{"formula": "beryllium acetylide", "sg": "P42/mnm", "xc": "HSE06+BSE", "refractive index at 589 nm with excitons": 2.659}
{"formula": "BeSe", "sg": "P63/mmc", "xc": "HSE06+BSE", "refractive index at 589 nm with excitons": 3.605}
{"formula": "ZrGeO4", "sg": "I41/a", "case": "+1.5% biaxial strain in the (001) plane", "xc": "HSE06+BSE", "refractive index at 589 nm with excitons": 2.206}
{"formula": "tin tetrahydride", "sg": "C2/c", "case": "at 2 GPa", "xc": "HSE06+BSE", "refractive index at 589 nm with excitons": 2.090}
{"formula": "hexagonal gallium(III) nitride", "case": "-2.4% uniaxial strain along [1-100]", "xc": "HSE06+BSE", "refractive index at 589 nm with excitons": 2.447, "observed": "unstrained GaN (wurtzite, P63mc): refractive index = 2.35 (at 1000 nm)"}
{"formula": "monoclinic hafnium dioxide", "sg": "P21/c", "case": "+1% uniaxial strain along [001]", "xc": "G0W0+BSE", "refractive index at 589 nm with excitons": 2.170, "observed": "HfO2 (monoclinic, P21/c): refractive index = 1.88 (film, at 630 nm, sputtered 120 min, 410 nm thick, spectrophotometry)"}
{"formula": "Y2O2Se", "sg": "P-3m1", "case": "+1.2% biaxial strain in the (0001) plane", "xc": "HSE06+BSE", "refractive index at 589 nm with excitons": 2.351}
{"formula": "MgZnO2", "sg": "P3m1", "xc": "HSE06+BSE", "refractive index at 589 nm with excitons": 1.989}
{"formula": "MgBe2ZnS4", "sg": "P-42m", "xc": "G0W0+BSE", "refractive index at 589 nm with excitons": 2.339}
{"formula": "RaTiO3", "sg": "Pm-3m", "xc": "HSE06+BSE", "refractive index at 589 nm with excitons": 2.776}
{"formula": "TlZnF3", "sg": "Pm-3m", "xc": "HSE06+BSE", "refractive index at 589 nm with excitons": 2.031}
{"formula": "Zn4SiGeO8", "sg": "F-43m", "xc": "HSE06+BSE", "refractive index at 589 nm with excitons": 1.952}